Calculated properties

Calculations on YC6 (Pm-3m) with PBE yield a theoretical bandgap of 0.00 eV.
With PBEsol, we obtain for α-elemental tin (under biaxial strain of +1% in the (001) plane, other dimensions fixed) a mean nearest-neighbor separation of 2.847 Å, a minimum first-shell distance around Sn of 2.847 Å and a longest Sn–X distance (X = first-shell neighbor) of 2.847 Å.